{"formula": "Mo1 Se6 V2", "sg": "P-1", "case": "P-1 order", "xc": "r2SCAN+D3(BJ)", "average volume per atom [Å3/atom]": 20.2}
{"formula": "Ag3 Cr1 Te4", "sg": "P-42m", "xc": "PBEsol+DMFT", "calculated band gap Eg [eV]": 0.00}
{"formula": "Hf2IrRhCo2Ga2", "sg": "P-4m2", "xc": "TPSS", "DOS within ~0.2 eV of EF [states/eV per atom]": 0.306, "spin polarisation near the Fermi level [%]": 90.44, "highest spin moment of any atom [μB]": 1.005}
{"formula": "AgAlS2", "sg": "P3m1", "xc": "GGA-PBEsol", "formation enthalpy [eV per atom]": -0.74}
{"formula": "Hf2 S8 Sn1 Zr1", "sg": "P1", "case": "at 0.5 GPa", "xc": "rev-vdW-DF2", "calculated direct gap Eg,dir [eV]": 0.660}
{"formula": "Ga7 Pd2 Sc1", "sg": "I4/mmm", "xc": "AM05", "remark": "doubtful: it includes the strain energy of another functional's geometry", "formation enthalpy [eV per atom]": -0.50}
{"formula": "As2 Ni4 P2 Pd1 Rh3", "sg": "P1", "xc": "HSE", "DOS within ~0.4 eV of EF [states/eV per atom]": 0.254}
{"formula": "C4 Mo1 Si2 Ta1", "sg": "P3m1", "case": "P3m1 order with 10% unlike pairs", "xc": "GGA-PBEsol", "average volume per atom [Å3/atom]": 11.8}